{"formula": "K single atom on free-standing 1H-phase MoS2 monolayer with one Nb dopant occupying one Mo site", "case": "at the top of the penetration barrier", "xc": "r2SCAN+rVV10", "minimum K–Nb separation [Å]": 2.81, "distortion energy of the sheet [eV]": 7.65}